PET-MAD-S 1.6 (machine-learned potential) run on In3NPAs (Cm) finished: volume = 22.6 Å³/atom
r2SCAN meta-GGA run on Ag2LaInSi (I4mm) finished: resistivity times mean free path, ρλ (along c) = 12.57 10⁻¹⁶ Ω m²
HSE06 hybrid DFT run on Ti2NAs (R3m) finished: theoretical band gap = 0.00 eV
BEEF-vdW run on Nb2MoRu4Ag (P4/mmm) finished: theoretical band gap = 0.00 eV
PET-MAD-S 1.6 (machine-learned potential) run on Lu2Zn2AsSbO2 (P4mm) finished: elastic constant C44 = 20.76 GPa, Poisson's ratio (Hill average) = 0.311, longitudinal speed of sound in a polycrystal = 3.844 km/s, transverse speed of sound in a polycrystal = 2.014 km/s, elastic Debye temperature = 257.8 K
HSE06 hybrid DFT run on YHf2N3 (P-3m1) finished: elastic constant C33 = 455.7 GPa, elastic constant C44 = 188.2 GPa, Poisson's ratio (Hill average) = 0.213, longitudinal speed of sound in a polycrystal = 6.590 km/s, transverse speed of sound in a polycrystal = 3.979 km/s, elastic Debye temperature = 566.5 K
r2SCAN meta-GGA run on Y2CuIn (Fm-3m) finished: bulk modulus = 67 GPa
BLYP run on Y3Zn2CdIn6 (C2/m), +2% uniaxial strain along [010] finished: theoretical band gap = 0.00 eV
HSE06 hybrid DFT run on Zn2GeSiSbAs3 (P1) finished: formation energy = -0.19 eV/atom
PET-OMat-S (machine-learned potential) run on beta-gallium oxide (C2/m), (100) plane strained biaxially by +2.4% finished: energy relative to the unstrained cell = 8.344 meV/atom, mean in-plane stress, positive in tension = 4.905 GPa
rVV10 run on HfTeH2 (R-3m) finished: volume = 15.0 Å³/atom
AFQMC run on Sr2GeSiN4 (I-4) finished: cohesive energy = 4.949 eV/atom
DFT (PBEsol) run on CoNi3Si8 (Pm-3m), [110] axis strained uniaxially by -0.75% finished: phonon-limited resistivity at 300 K = 8.2 μΩ cm
r2SCAN meta-GGA run on HfNb2O7 (Pa-3), pressurized to 6 GPa finished: lattice constant a = 8.539 Å, density = 5.081 g/cm³, mean distance to the nearest neighbour = 1.847 Å, shortest distance from Hf to its first shell of neighbours = 2.034 Å, longest distance from Hf to its first shell of neighbours = 2.034 Å, change in volume = -19.91 %
PET-OMat-S (machine-learned potential) run on SnGe2Si5 (Pmm2), (100) plane strained biaxially by -2.4% finished: volume = 22.1 Å³/atom
DFT (PBEsol) run on Ga6PAs4Sb (Pmm2) finished: bulk modulus = 68 GPa
r2SCAN meta-GGA run on Li2SrSnTeSe3 (Cm) finished: mean electronic relative permittivity = 5.739, long-wavelength refractive index (mean over directions) = 2.396
DFT (PBEsol) run on VW3 (Fm-3m) finished: phonon-limited resistivity at 300 K = 4.0 μΩ cm
r²SCAN-L run on CoMn3B2 (Fmm2) (remark: doubtful: it includes the strain energy of another functional's geometry) finished: formation energy = -0.29 eV/atom
DFT (PBEsol) run on BiAlO3 (P4mm), pressurized to 5 GPa finished: lowest optical phonon at the zone centre (negative if imaginary) = -74.54 cm⁻¹
HSE06 hybrid DFT run on LaGaTeSe (Pmc2_1) finished: density = 6.440 g/cm³, mean distance to the nearest neighbour = 2.773 Å, lattice constant a = 4.302 Å, lattice constant b = 6.088 Å, lattice constant c = 8.175 Å, mean distance from Se to its nearest neighbour = 2.523 Å
r2SCAN meta-GGA run on CaMg2H6 (P4/mmm) finished: formation energy = -0.39 eV/atom
HSE06 hybrid DFT run on PtRh3 (Cmmm) finished: density of states within about 0.2 eV of the Fermi level = 1.065 states/eV per atom, mean Fermi velocity = 5.079 10⁵ m/s
GAM run on Ca3Cd2P4 (C2/m) finished: volume = 22.9 Å³/atom
DFT (PBEsol) run on CaSn2S3 (I4/mmm) (remark: doubtful: the k-mesh, or the interpolation on it, may be too coarse) finished: onset of strong absorption (10 per μm) = 0.589 eV
DFT-LDA run on Sc2SiGeSe6 (R3), (0001) plane strained biaxially by -4.5% finished: energy relative to the unstrained cell = 37.85 meV/atom, mean in-plane stress, positive in tension = -6.166 GPa
PET-OMat-S (machine-learned potential) run on YScZn4 (C2/m) finished: formation energy = -0.24 eV/atom
r2SCAN meta-GGA run on Mg2AuRh (Fm-3m), constrained to the Mg2AuAg lattice finished: mean distance to the nearest neighbour = 2.840 Å, mean distance from the Rh site to its 8 nearest neighbours = 2.840 Å
r2SCAN meta-GGA run on magnesium boron nitride (Mg3BN3) (P6_3/m) (remark: without LO-TO splitting) finished: highest zone-center phonon frequency = 1004 cm-1
DFT (PBEsol) run on Zr8LiPdAg2 (I4/mmm) finished: longitudinal speed of sound in a polycrystal = 4.638 km/s, transverse speed of sound in a polycrystal = 2.276 km/s, elastic Debye temperature = 280.0 K
r2SCAN meta-GGA run on Sr2ZnSe2F2 (P-4m2) (remark: without LO-TO splitting) finished: highest zone-center phonon frequency = 313 cm-1
SevenNet-l3i5 (machine-learned potential) run on TiV2Ga4 (I4/mmm) finished: bulk modulus = 127 GPa